Computed values

crystal	space group	functional	modulus of rigidity [GPa]	E-modulus [GPa]
PtZr2Se6	P-31m, No. 162	r2SCAN+rVV10	12	33
NaIrSe2	R-3m, No. 166	r2SCAN+rVV10	36	91
LiW3O5N	Cmc21, No. 36	r2SCAN+U	58	148
clinosafflorite (cobalt diarsenide)	-	r²SCAN	104	252
CuPN2	R-3m, No. 166	r²SCAN	148	370
Sc3Se4	R-3m, No. 166	r²SCAN	20	50
HfTa2C2	Immm, No. 71	r²SCAN	145	359
YTa2NbO6	Ama2, No. 40	r²SCAN	115	284